NaKAuAs (Ama2) by DFT-r2SCAN → harmonic average of the effective mass of holes over crystal directions 0.739 m0
CsNaTeBr4Cl2 (#5) by DFT-r2SCAN (remark: doubtful) → harmonic average of the effective mass of holes over crystal directions 5.976 m0